DFT results

pristine molybdenum (110) substrate, surface Mo atom (bonded to 10 Mo, and to O of the adsorbate; level with the adsorbate-free surface's top heavy atom; one of 2 alike) beside intact adsorbed AlMe2(OiPr), surface coverage 0.89 nm⁻²
functional: PBEsol ΔSCF on r2SCAN+rVV10 geometries
remark: its lab check passed, but had no case like this; at best metastable, as a reacted form is lower
core-level Mo 3d5/2 binding energy (from the Fermi level, calibrated to one measured line): 227.82 eV
core-level Mo 3d5/2 binding-energy shift (relative to the substrate's own line): -0.08 eV

bare Ru(0001), Mo atom (in Cl4Mo; bonded to 4 Cl, and to Ru of the surface) of the adsorbed product of the step MoCl5 → MoCl4* + Cl*, coverage 0.99 per nm²
functional: PBEsol ΔSCF on r2SCAN+rVV10 geometries
remark: its lab check passed, but had no case like this; its calibration, in a metal, may not carry over; the product may have lower forms; about the mean of a spin-split line; less sure for a transition metal in a compound
core-level Mo 3d5/2 binding energy (from the Fermi level, calibrated to one measured line): 228.10 eV